Formula  Symmetry  System  Theory  Result
CdSiAs$_2$  P3m1  at 2 gigapascals  r2SCAN  electronic density of states near the Fermi level (within about 0.2 eV) 0.324 states/eV per atom; average v$_F$ 4.092 10⁵ m/s
Hf$_6$AlBSb  P$\bar{6}$  lattice fixed to that of Ti$_6$AlBSb  PBEsol  electronic density of states near the Fermi level (within about 0.2 eV) 0.621 states/eV per atom
In$_3$Cu$_3$Sb$_2$  Pmm2  -  LAK  electronic density of states near the Fermi level (within about 0.2 eV) 0.410 states/eV per atom
PtNiGe$_2$  Pmc2$_1$  (001) plane strained biaxially by +3.6%  SCAN  electronic density of states near the Fermi level (within about 0.2 eV) 0.356 states/eV per atom